beta-Si3N4, interstitial C, charge -1, spin 1/2, about Cs symmetry, nucleus: Si with 4 N at 1.73 to 1.74 Å, 4.8 Å from the atom with the most spin, mean of 2 alike
functional: HSE06
remark: the isotropic part lacks core polarization
²⁹Si isotropic hyperfine coupling constant: -2.74 MHz
²⁹Si anisotropic HFCC A_aniso (A∥ = A_iso + 2A_aniso): -0.26 MHz

sinoite (Si2N2O), pair made of C on the N site and an O-site vacancy, charge +2, spin 1/2, about C1 symmetry, nucleus: Si with 1 O at 1.62 Å, 2 N at 1.71 to 1.75 Å and 1 C at 1.80 Å, 1.8 Å from the atom with the most spin
functional: PBEsol on HSE06 geometries
remark: the isotropic part lacks core polarization
²⁹Si isotropic hyperfine coupling constant: 32.1 MHz
²⁹Si anisotropic HFCC A_aniso (A∥ = A_iso + 2A_aniso): -1.13 MHz

Si, pair made of a Si vacancy and interstitial O, charge +1, spin 1/2, about C2v symmetry, nucleus: Si with 4 Si at 2.35 to 2.38 Å, 3.63 Å from the atom with the most spin, mean of 2 alike
functional: HSE06
remark: the isotropic part lacks core polarization
²⁹Si isotropic hyperfine coupling constant: -20.1 MHz
²⁹Si anisotropic HFCC A_aniso (A∥ = A_iso + 2A_aniso): -1.76 MHz

4H-SiC, Fe on the Si site, 4H polytype, charge 0, spin 2, on the hexagonal site of Si, about Cs symmetry, nucleus: Si with 4 C at 1.86 to 1.89 Å, 3.09 Å from the atom with the most spin, the higher in isotropic coupling's size of 2 such
functional: DD-PBE0 on HSE06 geometries
remark: the isotropic part lacks core polarization
²⁹Si isotropic hyperfine coupling constant: -6.56 MHz
²⁹Si anisotropic HFCC A_aniso (A∥ = A_iso + 2A_aniso): -0.84 MHz

HfSiO4 (I41/amd), vacancy of O next to a vacancy of O, charge -1, spin 1/2, about C1 symmetry, nucleus: Si with 3 O at 1.69 to 1.70 Å, 3.02 Å from the atom with the most spin
functional: HSE06
remark: this charge is never the stable one; the isotropic part lacks core polarization
²⁹Si isotropic hyperfine coupling constant: 77.2 MHz
²⁹Si anisotropic HFCC A_aniso (A∥ = A_iso + 2A_aniso): -5.76 MHz

bixbyite In2O3, pair made of Si on the In site and an O self-interstitial, charge 0, spin 1/2, on the In site with 6 O at a mean 2.19 Å, about C1 symmetry, nucleus: Si with 4 O at 1.62 to 1.68 Å, part of the defect, 3.49 Å from the atom with the most spin
functional: HSE06
remark: this charge is never the stable one; the isotropic part lacks core polarization
²⁹Si isotropic hyperfine coupling constant: -8.01 MHz
²⁹Si anisotropic HFCC A_aniso (A∥ = A_iso + 2A_aniso): -3.62 MHz

α-quartz SiO2, Fe on the Si site, charge -2, spin 2, about C2 symmetry, nucleus: Si with 4 O at 1.55 to 1.65 Å, 3.14 Å from the atom with the most spin, mean of 2 alike
functional: PBEsol on HSE06 geometries
remark: the isotropic part lacks core polarization
²⁹Si isotropic hyperfine coupling constant: -6.15 MHz
²⁹Si anisotropic HFCC A_aniso (A∥ = A_iso + 2A_aniso): -0.45 MHz

zinc-blende Si0.5Ge0.5, interstitial F, an ordered alloy, charge 0, spin 1/2, about Cs symmetry, nucleus: Si with 4 Ge at 2.38 to 2.40 Å, 5.51 Å from the atom with the most spin, mean of 2 alike
functional: HSE06
remark: this charge is never the stable one; the isotropic part lacks core polarization
²⁹Si isotropic hyperfine coupling constant: -32.8 MHz
²⁹Si anisotropic HFCC A_aniso (A∥ = A_iso + 2A_aniso): -2.40 MHz

monoclinic ZrO2 (P21/c), Si on Zr's site, charge +1, spin 1/2, about C1 symmetry, nucleus: Si with 4 O at 1.62 to 1.70 Å, part of the defect, 3.35 Å from the atom with the most spin
functional: HSE06
remark: the isotropic part lacks core polarization
²⁹Si isotropic hyperfine coupling constant: 0.91 MHz
²⁹Si anisotropic HFCC A_aniso (A∥ = A_iso + 2A_aniso): -0.40 MHz